α-cristobalite SiO2(101) with 4.9 single silanols per nm², band of the Si-O stretch of OH bonded to Si (mixed with the motion of the slab's own bonds; bend of OH bonded to Hf and Si; 5 modes per cell) at the reacting site after the step O-H* + Hf(OMe)4 → O-Hf(OMe)3* + MeOH, 1.6 nm² cell by rev-vdW-DF2 (remark: not checked against measurements; the product may have lower forms) -> IIR per cell (E ⊥ surface) 150 km/mol
hydroxylated (0001) surface of α-Al2O3 at a bridging OH coverage of 15.3 nm⁻², band of the Hf-O stretch of O bonded to two Al and Hf (mixed with the Al-O stretch of O bonded to two Al and Hf; one mode per cell) at the reacting site after the step O-H* + HfBr4 → O-HfBr3* + HBr, 1.4 nm² cell by rev-vdW-DF2 (remark: not checked against measurements; the product may have lower forms) -> IIR per cell (E ⊥ surface) 130 km/mol
adsorbate-free Ru(0001), band of the antisymmetric C-H stretch of CH2 bonded to C and three Ru (one mode per cell) at the reacting site before the step ZnEt* → Zn* + Et* (earlier: ZnEt2 dissociates at its bond to Et), 1.0 nm² cell by rev-vdW-DF2 (remark: not checked against measurements) -> IIR per cell (E ⊥ surface) 0.2 km/mol
β-Si3N4(10-10) with 4.5 NH2/nm² and 4.5 NH/nm², band of the antisymmetric deformation of CH3 bonded to N (12 modes per cell) at the reacting site after the step N-H* + Hf(NMe2)4 → N-Hf(NMe2)3* + HNMe2, 1.3 nm² cell by rev-vdW-DF2 (remark: not checked against measurements; the product may have lower forms) -> IIR per cell (E ⊥ surface) 14 km/mol
amorphous InGaZnO4 with 6.9 OH per nm², band of the Ga-O stretch of OH bonded to Ga (one mode per cell) at the reacting site before the step O-H* + O-SiH3* → (O)2SiH2* + H2 (earlier: SiH3(NiPr2) binds at O-H and loses NiPr2 as HNiPr2), 1.2 nm² cell by rev-vdW-DF2 (remark: not checked against measurements; one small patch, and a learned potential made the glass) -> IIR per cell (E ⊥ surface) 10 km/mol
otherwise H-covered Si(110), band of the antisymmetric C-H stretch of CH3 bonded to Si (2 modes per cell) at the reacting site before the step SiH2CH3* → SiH* + CH4(g) (at two bonded surface atoms (Si-SiH2CH3 and Si-H)), 1.3 nm² cell by rev-vdW-DF2 (remark: not checked against measurements) -> IIR per cell (E ⊥ surface) 1.4 km/mol
amorphous HfO2 with a surface OH density of 6.7 nm⁻², band of the symmetric C-H stretch of CH3 bonded to Si (3 modes per cell) at the reacting site after the step O-H* + SiMe3(NMe2) → O-SiMe3* + HNMe2, 1.2 nm² cell by GGA-PBEsol (remark: not checked against measurements; one small patch, and a learned potential made the glass; the product may have lower forms; rough, from few k-points) -> IR intensity per cell summed over both in-plane directions 21 km/mol
clean Si0.75Ge0.25(001)-2×1, band of the wag of SiH2 bonded to two Si (mixed with the twist of SiH2 bonded to two Si; one mode per cell) at the reacting site after the step Si2H6(g) → Si2H5* + H* (at the two atoms of one dimer (bare Si and bare Si)), 2.4 nm² cell by GGA-PBEsol (remark: not checked against measurements; the product may have lower forms) -> IIR per cell (E ⊥ surface) 1.0 km/mol